With r²SCAN+D3(BJ)-ATM, we obtain for Rb2NbSeBr3Cl2 in Fmm2 a theoretical min. direct gap of 1.544 eV.